First-principles data

| Compound | Symmetry | Functional | Result |
|---|---|---|---|
| FeNi2P | Pnma | DFT-r2SCAN | EFG Vzz (P) 1.79 ×10²¹ V/m²; asymmetry parameter of the electric field gradient at P 0.05 |
| MgMn2GaO6 | P1 | r²SCAN+U | EFG Vzz (Mg) 1.15 ×10²¹ V/m²; asymmetry parameter of the electric field gradient at Mg 0.60; magnitude of CQ(Mg) 5.52 MHz; maximum magnesium nuclear quadrupole resonance (NQR) frequency 1.56 MHz; EFG Vzz (Ga) 4.31 ×10²¹ V/m²; asymmetry parameter of the electric field gradient at Ga 0.34 |
| Cs2SiS3 | C2/m | r²SCAN+rVV10 | EFG Vzz (Si) -3.63 ×10²¹ V/m²; asymmetry parameter of the electric field gradient at Si 0.80 |
| ScHfRu2 | P4/mmm | DFT-r2SCAN | EFG Vzz (Sc) 0.30 ×10²¹ V/m²; asymmetry parameter of the electric field gradient at Sc 0.00; magnitude of CQ(Sc) 1.59 MHz; maximum scandium nuclear quadrupole resonance (NQR) frequency 0.341 MHz; EFG Vzz (Hf) -2.84 ×10²¹ V/m²; asymmetry parameter of the electric field gradient at Hf 0.00 |